First-principles data

Formula, Symmetry, Case, Functional, Remark, Result
V5Cr4, I4/mmm, -, r2SCAN+rVV10, -, formation energy 0.0 eV/atom
Zr3C2Si, P63/mmc, "neutral silicon vacancy, 36-atom cell, from the pure elements", SevenNet-0 (machine-learned potential), -, formation energy 1.6 eV
rock-salt BaO, Fm-3m, "Ce substituting for Ba, 12.5% Ce", r2SCAN+SOC, "doubtful: the moment doesn't fit the electron count, so bands are partly filled on this k-mesh", "net spin moment of the cell 0.947 μB; largest spin moment on one atom 0.852 μB; largest orbital moment on one atom, in size 0.178 μB"
ordered CaMg0.5Zn1.5, R-3m, -, DFT (r2SCAN), -, lattice constant a 5.684 Å; lattice constant c 13.81 Å
beta-sodium azide, -, -, PET-OMat-S (machine-learned potential), -, volume 15 Å³/atom
MgGa5, C2/m, "neutral boron at an interstitial site, 36-atom cell", DFT (PBEsol), -, density of states within about 0.4 eV of the Fermi level 0.365 states/eV per atom
Ti2Al3Pt3, Pmmn, -, DFT (PBEsol), -, volume 15 Å³/atom
Mg2HgZnTe4, P-4m2, "gallium substitutional on mercury, 1 in 4", r2SCAN+D3(BJ), doubtful, net spin moment of the cell 0.250 μB; largest spin moment on one atom 0.055 μB
tin diselenide, -, two-dimensional crystal, DFT (r2SCAN), -, ionization potential 6.4 eV
titanium dibromide, C2/m, "two-dimensional crystal, 1 layer", rVV10, -, calculated smallest direct gap 0.399 eV
Zr2CoSi, Pmc21, "(010) surface, 15.9 Å film", optB88-vdW, doubtful: it includes the strain energy of another functional's geometry, surface energy 2.2 J/m2
Al2B3As3Sb2, C2, "Sn substituting for Al (site 2 of 2), 1 in 10", PET-OMat-S (machine-learned potential), -, substitution energy 1.5 eV
CaNbB4, P6/mmm, "(11-20)-oriented surface, 9.3 Å film", SOGGA, -, density of states within about 0.2 eV of the Fermi level 0.387 states/eV per atom
Rb2NaRhCl6, P-3m1, "(10-10)-oriented surface, 18.0 Å film", PET-OMat-S (machine-learned potential), -, surface energy 0.1 J/m2
Hf3Zr4CN6, P1, -, DFT (r2SCAN), -, density of states within about 0.4 eV of the Fermi level 0.286 states/eV per atom
CsLi2YBr6, P1, "zinc substitutional on lithium (site 2 of 2), 1 in 6", MACE-MPA-0 (machine-learned potential), -, substitution energy 2.8 eV